Q: What does r²SCAN give for tetragonal Cu4 Sn4 Zr3 (I-42m, tetragonal)?
A: The Cu–Sn nearest-neighbor distance is 2.62 Å and the Zr–Cu nearest-neighbor distance is 2.64 Å.

Q: What does r²SCAN give for monoclinic Mn2 Pd3 Pt4 (C2/m, monoclinic)?
A: The Mn–Pd nearest-neighbor distance is 2.73 Å, the Mn–Pt nearest-neighbor distance is 2.74 Å and the Pd–Pt nearest-neighbor distance is 2.74 Å.

Task: estimate the r²SCAN result for hexagonal Fe1 Ga3 Ge2 Y3 (P-62m, hexagonal).
Answer: Fe–Ga nearest-neighbor distance 2.60 Å, Ga–Ge nearest-neighbor distance 2.78 Å and Y–Fe nearest-neighbor distance 2.83 Å

Task: estimate the r²SCAN result for TmScO2Te (P21/m).
Answer: Sc–O nearest-neighbor distance 2.05 Å, Tm–O nearest-neighbor distance 2.19 Å and Sc–Te nearest-neighbor distance 3.00 Å

Task: estimate the r²SCAN result for cubic I1 K2 O6 Tb1 (Fm-3m, cubic).
Answer: I–O nearest-neighbor distance 1.88 Å, Tb–O nearest-neighbor distance 2.25 Å and K–O nearest-neighbor distance 2.92 Å

Q: What does r2SCAN+U+rVV10 give for triclinic Cl8 Ge3 Mn1 (P1, triclinic)?
A: The Ge–Cl nearest-neighbor distance is 2.32 Å and the Mn–Cl nearest-neighbor distance is 2.48 Å.

Q: What does r²SCAN give for RhPd2Ag (P4/mmm)?
A: The Rh–Pd nearest-neighbor distance is 2.72 Å and the shortest Ag–Ag distance is 2.78 Å.

Q: What does r²SCAN give for monoclinic N1 P2 S3 Y6 (C2/m, monoclinic)?
A: The Y–N nearest-neighbor distance is 2.47 Å, the Y–P nearest-neighbor distance is 2.72 Å and the Y–S nearest-neighbor distance is 2.75 Å.

Task: estimate the r²SCAN result for Ba2AgAu3In4 (P-4m2).
Answer: Au–In nearest-neighbor distance 2.76 Å, Ag–In nearest-neighbor distance 2.79 Å and Ba–Ag nearest-neighbor distance 3.67 Å

Task: estimate the r2SCAN+rVV10 result for orthorhombic Cs2 Ge1 S4 Zn1 (Fddd, orthorhombic).
Answer: Ge–S nearest-neighbor distance 2.22 Å, Zn–S nearest-neighbor distance 2.35 Å and Cs–S nearest-neighbor distance 3.59 Å

Task: estimate the r²SCAN result for monoclinic B2 Cd1 Cu2 O6 (P2_1/c, monoclinic).
Answer: B–O nearest-neighbor distance 1.33 Å, Cu–O nearest-neighbor distance 1.84 Å and Cd–O nearest-neighbor distance 2.24 Å

Task: estimate the r²SCAN result for rhombohedral Rh2 Ru1 Sc4 Sn1 (R-3m, rhombohedral).
Answer: Sc–Ru nearest-neighbor distance 2.68 Å, Sc–Rh nearest-neighbor distance 2.72 Å and Sc–Sn nearest-neighbor distance 2.92 Å

Task: estimate the r²SCAN result for tetragonal Co1 Fe1 P2 Sr1 (I-4m2, tetragonal).
Answer: Co–P nearest-neighbor distance 2.18 Å, Fe–P nearest-neighbor distance 2.18 Å and Sr–P nearest-neighbor distance 3.19 Å

Q: What does r2SCAN+rVV10 give for Fr2RbAlCl6 (Fm-3m)?
A: The Al–Cl nearest-neighbor distance is 2.33 Å, the Rb–Cl nearest-neighbor distance is 3.06 Å and the Fr–Cl nearest-neighbor distance is 3.83 Å.

Task: estimate the r²SCAN result for rhombohedral Ga4 Pd2 Rh1 Sr1 (R-3m, rhombohedral).
Answer: Pd–Ga nearest-neighbor distance 2.59 Å, Rh–Ga nearest-neighbor distance 2.61 Å and Sr–Ga nearest-neighbor distance 3.23 Å

Task: estimate the r²SCAN result for Y3NiSi3 (Imm2).
Answer: Ni–Si nearest-neighbor distance 2.20 Å, shortest Si–Si distance 2.46 Å, Y–Ni nearest-neighbor distance 2.89 Å and Y–Si nearest-neighbor distance 2.95 Å

Task: estimate the r²SCAN result for tetragonal SrZrO3 (strontium zirconate) (P4mm, tetragonal).
Answer: Zr–O nearest-neighbor distance 2.02 Å and Sr–O nearest-neighbor distance 2.72 Å

Task: estimate the r²SCAN result for monoclinic Li4P2O7 (lithium pyrophosphate) (C2/c, monoclinic).
Answer: P–O nearest-neighbor distance 1.51 Å and Li–O nearest-neighbor distance 1.86 Å

Q: What does r²SCAN give for hexagonal Li3 O19 Ta7 (P6_3/m, hexagonal)?
A: The Li–O nearest-neighbor distance is 1.87 Å and the Ta–O nearest-neighbor distance is 1.91 Å.

Task: estimate the r2SCAN+rVV10 result for orthorhombic Au1 Cs1 Se2 (Cmcm, orthorhombic).
Answer: Au–Se nearest-neighbor distance 2.47 Å and Cs–Se nearest-neighbor distance 3.62 Å

Q: What does r2SCAN+rVV10 give for monoclinic Cd1 Cl6 Mg2 (C2/m, monoclinic)?
A: The Mg–Cl nearest-neighbor distance is 2.50 Å and the Cd–Cl nearest-neighbor distance is 2.61 Å.

Task: estimate the r²SCAN result for trigonal Ca1 Cd2 Pb2 Sr1 (P3m1, trigonal).
Answer: Cd–Pb nearest-neighbor distance 2.98 Å, Ca–Cd nearest-neighbor distance 3.26 Å and Sr–Cd nearest-neighbor distance 3.35 Å

Q: What does r²SCAN give for SrCa2Mg2 (P4/mbm)?
A: The Ca–Mg nearest-neighbor distance is 3.38 Å and the shortest Sr–Sr distance is 3.74 Å.

Q: What does r2SCAN+U give for h-holmium manganite?
A: The Mn–O nearest-neighbor distance is 1.87 Å and the Ho–O nearest-neighbor distance is 2.26 Å.

Task: estimate the r²SCAN result for orthorhombic Ag2 Al5 Ba1 (Immm, orthorhombic).
Answer: Ag–Al nearest-neighbor distance 2.51 Å and Ba–Ag nearest-neighbor distance 3.40 Å

Task: estimate the r²SCAN result for monoclinic Mo2 Ti2 V5 (C2/m, monoclinic).
Answer: shortest V–V distance 2.58 Å, V–Mo nearest-neighbor distance 2.61 Å and Ti–V nearest-neighbor distance 2.71 Å

Task: estimate the r²SCAN result for monoclinic B1 S2 Se3 Y6 (C2/m, monoclinic).
Answer: Y–B nearest-neighbor distance 2.59 Å, Y–S nearest-neighbor distance 2.78 Å and Y–Se nearest-neighbor distance 2.88 Å

Task: estimate the r²SCAN result for tetragonal Cu1 Ga1 Ti6 (P4/mmm, tetragonal).
Answer: Ti–Cu nearest-neighbor distance 2.81 Å, shortest Ti–Ti distance 2.81 Å and Ti–Ga nearest-neighbor distance 2.82 Å

Task: estimate the r2SCAN+rVV10 result for monoclinic Ag1 Br5 In1 Tl1 (C2/c, monoclinic).
Answer: In–Br nearest-neighbor distance 2.52 Å, Ag–Br nearest-neighbor distance 2.57 Å and Tl–Br nearest-neighbor distance 3.11 Å

Q: What does r²SCAN give for cubic Rh7 Sb6 Yb4 (Im-3m, cubic)?
A: The Rh–Sb nearest-neighbor distance is 2.69 Å and the Yb–Rh nearest-neighbor distance is 3.08 Å.

Q: What does r²SCAN give for tetragonal Bi2 Pd7 Y1 (I4/mmm, tetragonal)?
A: The Pd–Bi nearest-neighbor distance is 2.77 Å and the Y–Pd nearest-neighbor distance is 2.86 Å.

Q: What does r²SCAN give for cubic B1 Eu1 Pd3 (Pm-3m, cubic)?
A: The Pd–B nearest-neighbor distance is 2.17 Å and the Eu–Pd nearest-neighbor distance is 3.07 Å.